First-principles data

| crystal | case | functional | remark | relaxation volume ΔV_rel of the -1 charge state, Fermi energy at the valence band edge [Å³] | relaxation volume ΔV_rel of the -1 charge state, Fermi energy at the conduction band edge [Å³] | strain derivative of the defect formation energy, dE_f/dε, for biaxial tension in the (001) plane, q = -1, E_F at the VBM [meV/%] | first derivative of the defect formation energy with respect to tensile strain, [100] uniaxial stress, q = -1, Fermi level pinned at the top of the valence band [meV/%] |
|---|---|---|---|---|---|---|---|
| 4H-SiC | (H_i + v_Si) complex, lowest-energy configuration for each charge state | DD-r²SCAN | the spin is unsure; not checked against measurements | 3.0 | 2.6 | -16 | -6 |